Computed values

amorphous SiO2 of low density, one triplet O2 molecule, at one cell's lowest site, centred 3.15 Å from the nearest atom of the undisturbed glass, closest contact O to O 3.11 Å, at rest; r2SCAN+rVV10 (remark: the glass is a bond-switching model; the search can miss sites where the gas takes an electron or reacts); Bader charge q_mol of the molecule -0.01 e; spin moment on the molecule normalized to the free-molecule value 1; bond length r of the molecule 1.224 Å; largest atomic displacement u_max (glass atoms only) 0.03 Å; strain energy stored in the glass 0.00 eV